Within r2SCAN, Sc2PdGe in Fm-3m, no. 225 is found to have a calculated band gap of 0.00 eV.
Within an optimally tuned hybrid with spin-orbit coupling, Sr3Ga2O6 in I4/mmm, no. 139 is found to have a calculated band gap of 3.80 eV.
Within DD-r2SCANH with spin-orbit coupling, Zn3BeS4 in R3m is found to have a calculated band gap of 4.42 eV.
La8Hf15Ir16Hg in P-4m2, no. 115 (NSP calculation) was studied in r2SCAN, where its calculated band gap equals 0.00 eV.